C<sub>5</sub>Ge<sub>2</sub>Si<sub>5</sub> (Pmm2) by DFT-PBE => E<sub>f</sub> 0.5 eV atom⁻¹
Ge3C (P3m1) by TPSS => calculated VBM–CBM gap 0.0 eV